DFT results

Within AM05, Nb5S4 (space group I4/m, no. 87) is found to have a computed band-gap energy of 0.00 eV.